Crystal & Space group & System & Theory & Result \\
\hline
Sc$_{3}$Te$_{4}$ & #55 & - & r2SCAN+SOC & density of states within about 0.4 eV of the Fermi energy 0.384 states/eV per atom \\
Pt$_{6}$RhCo$_{2}$Sc$_{3}$ & #12 & - & r²SCAN & density of states within about 0.4 eV of the Fermi energy 0.559 states/eV per atom; near-E$_{F}$ spin polarization -30.38 %; ω$_{max}$(Γ) of the simulation cell 266.9 cm-1; maximum site-projected spin moment 2.030 μB; enthalpy of mixing ΔH$_{mix}$ from the P4/mmm end members ScRhPt$_{2}$ and ScCoPt$_{2}$ -8.510 meV per atom \\
Pt$_{9}$TiSc$_{2}$ & #123 & neutral point defect V$_\text{Pt}$ (site 3 of 4), 24-atom cell & PBEsol & density of states within about 0.4 eV of the Fermi energy 0.511 states/eV per atom \\
PtTiS$_{4}$ & #164 & point defect Ta$_\text{Ti}$, 1 in 4 & SCAN & density of states within about 0.4 eV of the Fermi energy 0.260 states/eV per atom \\
MoTiHfSi$_{6}$ & #3 & point defect Ta$_\text{Ti}$, 1 in 4 & r2SCAN+SOC & density of states within about 0.4 eV of the Fermi energy 0.264 states/eV per atom \\
RhCaGeSi$_{2}$ & #107 & neutral point defect V$_\text{Ge}$, 25-atom cell & rMS-RPBEl & density of states within about 0.4 eV of the Fermi energy 0.402 states/eV per atom \\
Ga$_{2}$Zn$_{2}$CaBa & #164 & - & r²SCAN & density of states within about 0.4 eV of the Fermi energy 0.448 states/eV per atom \\
ScY$_{7}$Si$_{8}$ & #12 & far pair & r²SCAN & density of states within about 0.4 eV of the Fermi energy 0.493 states/eV per atom; pair interaction energy E$_{int}$ (negative values indicate attraction) -0.004 eV \\
Ta$_{2}$Ti$_{4}$C$_{5}$ & #12 & - & HSE06 & density of states within about 0.4 eV of the Fermi energy 0.249 states/eV per atom \\
Ca2ZnNAs & P4/mmm & Sb substituting for As, 1 in 6 & r²SCAN & density of states within about 0.4 eV of the Fermi energy 0.095 states/eV per atom \\
Pt$_{2}$YLa & #38 & point defect Ca$_\text{La}$, 1 in 6 & r²SCAN & density of states within about 0.4 eV of the Fermi energy 0.629 states/eV per atom \\
Ga$_{3}$S$_{4}$ & #141 & point defect Cd$_\text{Ga}$ (4-fold site), 1 in 12 & WC+SOC & density of states within about 0.4 eV of the Fermi energy 0.232 states/eV per atom \\